DFT results

| Compound | Symmetry | System | Functional | Remark | Result |
|---|---|---|---|---|---|
| ordered In$_{0.5}$Al$_{0.5}$P | P$\bar{4}$m2 | - | r²SCAN | - | V/N 22.9 A^3/atom |
| Ni$_8$N | Fm$\bar{3}$m | uniaxial [001] strain of +0.5% | LAK | - | average DOS within approximately ±0.2 eV of the Fermi level 0.983 states/eV per atom; spin polarization around the Fermi energy -72.72 %; maximum atom-resolved spin moment 0.851 Bohr magnetons |
| FrK2AgAu2As2 | C2/m | - | HSE06 | - | calculated minimum direct band gap 1.509 eV; median energy of optical transitions 4.071 eV |
| Au$_4$InSn$_2$Sb | I4/mmm | - | r²SCAN | - | V/N 23.0 A^3/atom |
| D019 WIr$_3$ | P6$_3$/mmc | sheared by +4.5% between the [11$\bar{2}$0] and [1$\bar{1}$00] axes | r²SCAN | - | average nearest-neighbour interatomic distance 2.701 angstrom; smallest first-neighbour distance of iridium 2.697 angstrom; distance from Ir to its farthest first-shell neighbor 2.820 angstrom |
| CrCo$_2$CuN | P4/mmm | constrained to the CrCo$_2$PdN lattice | GGA-PBEsol | - | total magnetic moment per atom 0.81 μ_B/atom |
| CoRuNi$_2$Si$_4$ | P4mm | - | GGA-PBEsol | doubtful: the average over energy may be far from the value at the Fermi level itself, and can even change the other way | average DOS within approximately ±0.2 eV of the Fermi level 0.442 states/eV per atom |
| Ge$_2$Sn$_9$C$_5$ | R3m | - | GGA-PBEsol | - | calculated bandgap 0.00 eV |
| TaNi$_7$ | Fm$\bar{3}$m | - | PBEsol+DMFT | - | largest long-lived d-shell local moment in the paramagnetic state 0.373 Bohr magnetons; maximum instantaneous local moment of a d shell 1.057 Bohr magnetons; mass enhancement factor 1.786 |
| TaPd$_6$Al | P4/mmm | uniaxial [001] strain of +1% | PET-OMat-S (machine-learned potential) | - | V/N 15.3 A^3/atom |
| TiNbN$_2$ | P4/mmm | - | PET-MAD-S 1.6 (machine-learned potential) | - | V/N 10.2 A^3/atom |
| Ca$_2$Ir$_3$As$_4$ | P4mm | uniaxial [001] strain of +0.75% | TM | doubtful | average DOS within approximately ±0.2 eV of the Fermi level 0.405 states/eV per atom |